A neutral B vacancy in orthorhombic OsB2 (Pmmn) (24-atom cell) was studied in PBE, where its near-Fermi-level density of states (DOS, window half-width ≈ 0.4 eV) equals 0.192 states/eV per atom. intermetallic Co3Pt2Cu3Al8 (Pmm2, orthorhombic) was studied in LDA, where its near-Fermi-level density of states (DOS, window half-width ≈ 0.4 eV) equals 0.417 states/eV per atom, its degree of spin polarisation around EF equals 0.43 % and its max. atomic spin moment ms equals 0.263 μ_B. V_Al[0] in titanium aluminum nitride (Ti3AlN4) (P-43m, cubic) (32-atom cell) was studied in r2SCAN, where its near-Fermi-level density of states (DOS, window half-width ≈ 0.4 eV) equals 0.465 states/eV per atom. Within r2SCAN, titanium iron hydride (TiFeH2) (Cmmm, orthorhombic) (remark: doubtful) is found to have a near-Fermi-level density of states (DOS, window half-width ≈ 0.4 eV) of 0.610 states/eV per atom. Cl_S in rhodium lead sulfide (Rh3Pb2S2) (R-3m, rhombohedral) (1 in 8) was studied in r2SCAN+rVV10, where its near-Fermi-level density of states (DOS, window half-width ≈ 0.4 eV) equals 0.505 states/eV per atom. A 2D form of Mo2W2Te3Se5 was studied in MS2, where its near-Fermi-level density of states (DOS, window half-width ≈ 0.4 eV) equals 0.217 states/eV per atom. Within PBEsol, a neutral Ta vacancy (3-fold site) in TaN (P-62m) (36-atom cell) is found to have a near-Fermi-level density of states (DOS, window half-width ≈ 0.4 eV) of 0.212 states/eV per atom. Within r2SCAN, O_Cl (site 2 of 5) in scandium chloride (Sc7Cl10) (C2/m, monoclinic) (1 in 20) is found to have a near-Fermi-level density of states (DOS, window half-width ≈ 0.4 eV) of 0.435 states/eV per atom. W_Hf in C15 V2Hf (Fd-3m, cubic) (12.5% W) was studied in revTPSS, where its near-Fermi-level density of states (DOS, window half-width ≈ 0.4 eV) equals 1.755 states/eV per atom. V_Pd[0] in ThCr2Si2-type Pd2BaAs2 (25-atom cell) was studied in r2SCAN+SOC, where its near-Fermi-level density of states (DOS, window half-width ≈ 0.4 eV) equals 0.480 states/eV per atom. Ge3Si2C (Imm2, orthorhombic) was studied in r2SCAN, where its near-Fermi-level density of states (DOS, window half-width ≈ 0.4 eV) equals 0.043 states/eV per atom. Within rev-vdW-DF2, PtSeTe (P3m1) is found to have a near-Fermi-level density of states (DOS, window half-width ≈ 0.4 eV) of 0.321 states/eV per atom. Within PBEsol, tungsten nickel silicide (W2Ni3Si) (P6_3/mmc, hexagonal) is found to have a near-Fermi-level density of states (DOS, window half-width ≈ 0.4 eV) of 0.910 states/eV per atom. Hf_Nb (site 1 of 2) in Nb2TiCN2 (Imm2, orthorhombic) (25% Hf) was studied in TPSS, where its near-Fermi-level density of states (DOS, window half-width ≈ 0.4 eV) equals 0.372 states/eV per atom. Within rev-vdW-DF2, Sc substituting for Nb in TaNbS2Se2 (P-6m2) (1 in 4) is found to have a near-Fermi-level density of states (DOS, window half-width ≈ 0.4 eV) of 0.590 states/eV per atom. Within PBEsol, Al_In in iron indium carbide (Fe3InC) (Pm-3m, cubic) (12.5% Al) is found to have a near-Fermi-level density of states (DOS, window half-width ≈ 0.4 eV) of 1.013 states/eV per atom, a degree of spin polarisation around EF of -39.20 %, a total spin magnetic moment of the cell of 25.44 μ_B and a max. atomic spin moment ms of 1.145 μ_B. Within PBE, Zn_In in intermetallic InGaBi2 (R-3m, rhombohedral) (1 in 7) is found to have a near-Fermi-level density of states (DOS, window half-width ≈ 0.4 eV) of 0.581 states/eV per atom. W2VSi3Ge3 (Cm, monoclinic) was studied in PBE, where its near-Fermi-level density of states (DOS, window half-width ≈ 0.4 eV) equals 0.311 states/eV per atom and its ΔE_mix vs. C2/m VW2Si6 and C2/m VW2Ge6 equals 32.49 meV/atom. platinum boride (Pt2B) (P6_3/mmc, hexagonal) was studied in PBEsol, where its near-Fermi-level density of states (DOS, window half-width ≈ 0.4 eV) equals 0.504 states/eV per atom. Within r2SCAN, intermetallic Nb2W3 (I4/mmm, tetragonal) is found to have a near-Fermi-level density of states (DOS, window half-width ≈ 0.4 eV) of 0.533 states/eV per atom. Within vdW-DF, BaNbS3 (P63/mmc) (remark: doubtful) is found to have a near-Fermi-level density of states (DOS, window half-width ≈ 0.4 eV) of 0.300 states/eV per atom. Within PBEsol, O substituting for N (site 3 of 3) in Ta2Nb3N5 (P-6m2) (6.67% O) is found to have a near-Fermi-level density of states (DOS, window half-width ≈ 0.4 eV) of 0.097 states/eV per atom. titanium niobium aluminum carbide (TiNbAlC) (P-3m1, trigonal) was studied in revPBE, where its near-Fermi-level density of states (DOS, window half-width ≈ 0.4 eV) equals 0.340 states/eV per atom. AlCo (P4/mmm) was studied in optB88-vdW, where its near-Fermi-level density of states (DOS, window half-width ≈ 0.4 eV) equals 0.459 states/eV per atom, its G_Hill equals 106.8 GPa, its polycrystalline Young's modulus (Hill) equals 268.5 GPa, its ν_VRH equals 0.258, its polycrystalline longitudinal sound velocity equals 7.327 km/s and its aggregate shear-wave velocity VS equals 4.187 km/s. Experiment gives AlCo (Pm-3m) a Young's modulus of 300 GPa. Within GFN1-xTB (tight binding), TiMoS4 (P-6m2) (remark: doubtful: it relaxed to a cell whose proportions differ from the given one's by over 8%) is found to have a near-Fermi-level density of states (DOS, window half-width ≈ 0.4 eV) of 0.406 states/eV per atom. Within r2SCAN, intermetallic Ta3NbCr8 (P3m1, trigonal) is found to have a near-Fermi-level density of states (DOS, window half-width ≈ 0.4 eV) of 0.868 states/eV per atom and a ΔE_mix vs. P63/mmc TaCr2 and P63/mmc NbCr2 of 0.163 meV/atom. Within r2SCAN, Pd_Ni in intermetallic FePtNi2 (Cmmm, orthorhombic) (25% Pd) is found to have a near-Fermi-level density of states (DOS, window half-width ≈ 0.4 eV) of 0.740 states/eV per atom, a degree of spin polarisation around EF of -57.19 %, a total spin magnetic moment of the cell of 9.437 μ_B and a max. atomic spin moment ms of 3.250 μ_B. Ge was studied in WC+SOC, where its near-Fermi-level density of states (DOS, window half-width ≈ 0.4 eV) equals 0.045 states/eV per atom. Within PBEsol, Co6Ni2SiGe3 (Pm) is found to have a near-Fermi-level density of states (DOS, window half-width ≈ 0.4 eV) of 0.930 states/eV per atom, a degree of spin polarisation around EF of -21.40 %, a max. atomic spin moment ms of 0.617 μ_B and a ΔE_mix vs. Pm Co3NiGe2 and Pm Co3NiSi2 of 7.861 meV/atom. A neutral Fe vacancy (next to 4 Fe and 4 Sn) in Fe3Sn (Fm-3m) (32-atom cell) was studied in revTPSS, where its near-Fermi-level density of states (DOS, window half-width ≈ 0.4 eV) equals 0.836 states/eV per atom, its degree of spin polarisation around EF equals -45.37 %, its total spin magnetic moment of the cell equals 50.73 μ_B and its max. atomic spin moment ms equals 2.576 μ_B. Within PBEsol, intermetallic RuCoPtNi (P4mm, tetragonal) is found to have a near-Fermi-level density of states (DOS, window half-width ≈ 0.4 eV) of 1.310 states/eV per atom, a degree of spin polarisation around EF of -13.08 % and a max. atomic spin moment ms of 1.062 μ_B. Within PBEsol, a neutral O interstitial in W3Mo2N5 (P-6m2) (40-atom cell) is found to have a near-Fermi-level density of states (DOS, window half-width ≈ 0.4 eV) of 0.443 states/eV per atom.